δ′-NbN, (10-10) surface, 10.3 Å thick film by DFT-LDA → DOS within ~0.2 eV of E_F 0.507 states/eV per atom